{"compound": "monoclinic ZrO2", "space_group": "P21/c", "system": "Y on Zr's site next to a vacancy of O, charge 0, spin 1/2, on the O site with 3 Zr at a mean 2.09 Å, about C1 symmetry, nucleus: Zr with 6 O at 2.04 to 2.26 Å, with the most spin", "method": "PBEsol on HSE06 geometries", "remark": "hardly checked against measurements for such a metal; much of the isotropic part may be the PAW potential's error; the isotropic part is numerically unsure by about 3 MHz; the orbital term is left out, and may be large; the isotropic part lacks core polarization", "isotropic component of the ⁹¹Zr hyperfine tensor [MHz]": -85.5}